First-principles data

## trigonal AlTaTi₂C₂ in P3m1
r²SCAN+rVV10 results
remark: doubtful: it includes the strain energy of another functional's geometry
enthalpy of formation: -0.87 eV per atom

## rhombohedral SnCdO₃ in R3c
MS2 results
remark: doubtful: it includes the strain energy of another functional's geometry
enthalpy of formation: -1.49 eV per atom

## Sr2Co6AlGa3 in P-6m2
vdW-DF results
remark: doubtful: it includes the strain energy of another functional's geometry
enthalpy of formation: -0.14 eV per atom

## tetragonal NbTa₂C₂Si in I4mm
GGA-PBEsol results
enthalpy of formation: -0.35 eV per atom

## cubic ordered NiGa₀.₅Al₀.₅ in Fm-3m
HSE results
remark: doubtful: it includes the strain energy of another functional's geometry
enthalpy of formation: -0.58 eV per atom

## orthorhombic PdNi₂S₄ in Cmmm
HSE results
enthalpy of formation: -0.19 eV per atom

## monoclinic Nb₂MgO₂F₈ in C2/m
rVV10 results
enthalpy of formation: -3.22 eV per atom

## Ba2InSi3 in Cm
rev-vdW-DF2 results
remark: doubtful: it includes the strain energy of another functional's geometry
enthalpy of formation: -0.34 eV per atom

## K3BP2 in C2/c
vdW-DF results
enthalpy of formation: -0.60 eV per atom

## orthorhombic Ga₄NP₂Bi in Pmm2
PET-OMat-S (machine-learned potential) results
enthalpy of formation: -0.09 eV per atom

## triclinic ordered MgSn₀.₇₅Ge₀.₂₅As₂ in P1
HSE results
remark: doubtful: two programs disagree under PBEsol
enthalpy of formation: -0.38 eV per atom

## Li2CaMgBr5Cl in P1
r²SCAN+D3(BJ) results
remark: doubtful: it includes the strain energy of another functional's geometry
enthalpy of formation: -2.10 eV per atom

## orthorhombic LaS₂ in Immm
LDA results
remark: doubtful: it includes the strain energy of another functional's geometry
enthalpy of formation: -1.94 eV per atom
experimental value: LaS2 (phase not stated): formation enthalpy -656 kJ/mol (298 K)

## orthorhombic CdSr₂Si in Amm2
PET-OMAD-S (machine-learned potential) results
enthalpy of formation: -0.34 eV per atom

## tetragonal BiAuO₄ in I-4
GGA-PBEsol results
remark: doubtful: two programs disagree under PBEsol
enthalpy of formation: -0.38 eV per atom

## cubic CdSiF₆ in Fm-3m
r²SCAN results
enthalpy of formation: -3.06 eV per atom

## InGa4P5 in I-4m2
HSE results
enthalpy of formation: -0.46 eV per atom

## SnPb5Si2 in I-4
SOGGA results
remark: doubtful: it includes the strain energy of another functional's geometry
enthalpy of formation: 0.40 eV per atom

## cubic Au₆BSn₂ in Fm-3m
BLYP results
enthalpy of formation: 0.13 eV per atom

## orthorhombic ordered CsLi₂P₀.₅Sb₀.₅ in Pmm2
PBEsol+D3(BJ)+SOC results
enthalpy of formation: -0.59 eV per atom

## SnS2 in P21
PET-MAD-S 1.6 (machine-learned potential) results
enthalpy of formation: -0.35 eV per atom
experimental value: SnS2 (P-3m1): formation enthalpy -153.6 kJ/mol (298 K)

## hexagonal Al₃NiNb₂ in P6₃/mmc
GGA-PBEsol results
enthalpy of formation: -0.52 eV per atom

## trigonal W₅Ti in P-3m1
r²SCAN results
enthalpy of formation: -0.07 eV per atom

## orthorhombic Ir₂Ru₂EuBaGe₄ in C222
GGA-PBEsol results
enthalpy of formation: -0.60 eV per atom